Calculated properties

formula & space group & case & functional & remark & result \\
\hline
AlP (space group F-43m) doped with 3.8×10²⁰ cm⁻³ S occupying 1.56% of the P sublattice & - & periodic array of neutral dopants, at the undoped r2SCAN lattice, no spin-orbit coupling & LAK on r2SCAN geometries & not checked against measurements & shift of the valence band edge on doping (aligned at the host's cores) -0.022 eV; spectral weight kept by the valence band edge 97 %; share of the valence band edge on S 0.2 %; shift of the conduction band edge on doping (aligned at the host's cores) -0.028 eV; spectral weight kept by the conduction band edge 99 %; share of the conduction band edge on S 1.5 % \\
niobium carbide (NbC) & Fm-3m, No. 225 & in tension along [100], other stresses relaxed & r²SCAN & this method missed its lab check; in r2SCAN an instability sets in before the peak & ideal tensile strength (first peak of the true stress) 39.8 GPa; ratio of the ideal strength to the Young's modulus 0.063 \\
amorphous In-Zn oxide (In:Zn = 1:5) & - & In atom (neighbours O at 2.14, 2.19, 2.23 and 2.42 Å; nearest metal Zn at 3.07 Å; 2.22 Å from the defect) with the most spin in its sphere at an O vacancy holding one H (charge 0; as H on metal; the missing O was bonded to 3 In; nearest metals In at 2.1 Å, In at 2.2 Å, In at 2.8 Å, In at 3.5 Å and Zn at 3.6 Å) & LAK on r2SCAN geometries & a learned potential made the glass; it may ionize in a larger cell; this form is never the stable one in HSE06 & net s spin on the atom (in its PAW sphere) 0.211 electrons; net p spin on the atom (in its PAW sphere) 0.084 electrons; net d spin on the atom (in its PAW sphere) -0.004 electrons \\
amorphous gallium zinc oxide with an atomic Ga:Zn ratio of 5:1 & - & O atom (bonded to 3 Ga; 3.27 Å from the defect) at interstitial H (charge -1; as H on metal; nearest metals Zn at 1.7 Å, Ga at 1.7 Å, Ga at 2.6 Å, Ga at 2.6 Å and Ga at 3.3 Å) & HSE06 on r2SCAN geometries & such values missed their lab check; a learned potential made the glass; usually not the lowest form at this charge & quadrupole coupling C_Q of ¹⁷O 5.80 MHz \\
GaN (hexagonal, P63mc) with 2.78% Ca occupancy on the Ga site (1.2×10²¹ cm⁻³) & - & periodic array of neutral dopants, at the undoped r2SCAN lattice, no spin-orbit coupling & r²SCAN & not checked against measurements; its carriers are neither clearly free nor bound & shift of the conduction band edge on doping (aligned at the host's cores) 0.081 eV; spectral weight kept by the conduction band edge 97 %; share of the conduction band edge on Ca 0.2 %; spin splitting of the conduction band edge (minority minus majority) 0.018 eV \\
zinc-blende indium phosphide & F-43m, No. 216 & iridium-on-indium substitution (IrIn), charge +2 & r²SCAN & such values missed their lab check, which had only other elements; one k-point can split like atoms by about 0.3 eV & initial-state P 2p binding-energy shift from the perfect crystal (mean over 4 atoms 2.3 Å from the defect's centre) 1.22 eV; initial-state In 3d binding-energy shift from the perfect crystal (mean over 8 atoms 4.1 Å from the defect's centre) 0.51 eV; initial-state In 3d binding-energy shift from the perfect crystal (mean over 3 atoms 4.2 Å from the defect's centre) 0.52 eV \\
thermal ALD of Cu on Cu(111) with [Cu(iPr-amd)]2 as precursor and HCHO as co-reactant & - & doses: 10 Pa for 2 s then 100 Pa for 10 s, with 5 s purges, iPr-amd: N,N'-diisopropylacetamidinate & a mean-field microkinetic model on r2SCAN+rVV10//rev-vdW-DF2 (worse than guessing on published processes) & this model missed its lab check; the precursor already loosens a ligand as it lands; the model has no sink for the precursor's carbon, so any that stays limits growth; unlimited, CVD-like growth from an endless supply of gas, with solid C favoured & net Cu growth per cycle (300 °C) 110000 atoms/nm²; net Cu growth per cycle (400 °C) 200000 atoms/nm² \\
NH3* dissociation to NH2* + H* on PF3/Ir(111) with 2.9 PF3 species/nm² & - & 1.03 nm² cell & harmonic transition-state theory on rev-vdW-DF2 & this method missed its lab check on clean surfaces' barriers; any barrier to entering the layer is left out & log10 of the reaction probability per collision from the gas (300 °C, if the layer doesn't block it) -2.4 \\
rutile tin dioxide & P42/mnm, No. 136 & interstitial iron (Fe(i)), charge +2, 4 unpaired electrons, no free-carrier scattering, averaged over directions & r2SCAN + T-matrix and Boltzmann transport & this method missed its lab check on dopants that give free carriers; the defect's scattering is probably a little low; leaves out scattering by the defect's spin or reorientation & lattice thermal conductivity at 300 K (1e17 defects/cm³) 47.1 W/(m K); lattice thermal conductivity at 300 K (1e18 defects/cm³) 46.8 W/(m K); lattice thermal conductivity at 300 K (1e19 defects/cm³) 44.0 W/(m K); lattice thermal conductivity at 300 K (1e20 defects/cm³) 31.0 W/(m K); lattice thermal conductivity at 300 K (1e21 defects/cm³) 13.8 W/(m K) \\
β-Si3N4(0001) surface with 6.0 NH2 groups and 6.0 NH groups per nm² & - & etch step (*N)SiF3 + Cl2(g) → *NCl + SiClF3(g) (Cl2 breaking the last Si-N back bond; once the site has reacted with 2 HF; the site also has a dative bond), 1.50 nm² cell & r2SCAN+rVV10 & not checked against measurements; the reference surface relaxed to a lower form & adsorption energy before reaction (negative if bound) -0.39 eV \\
Si(111), with one H on each top Si atom & - & etch step (*Si)3SiH + Br(g) → (*Si)3Si• + HBr(g) (Br• taking H), 1.15 nm² cell & HSE06-D3(BJ)//r2SCAN+rVV10 with a CCSD(T) cluster correction & not checked against measurements; without the halogen atom's spin-orbit coupling & reaction energy (from the separated reactants to the separated products) -0.38 eV \\
hydroxylated α-Al2O3(0001) with a bridging OH density of 15.3 nm⁻² & - & band of the O-H stretch of hydrogen-bonded OH bonded to two Al (the higher in wavenumber of 2 such; one mode per cell) at the reacting site after the step O-H* + O-HfCl3* → (O)2HfCl2* + HCl (earlier: HfCl4 binds at O-H and loses Cl as HCl), 1.4 nm² cell & PBEsol & such values missed their lab check in r2SCAN+rVV10; the product may have lower forms & harmonic wavenumber 3499 cm-1 \\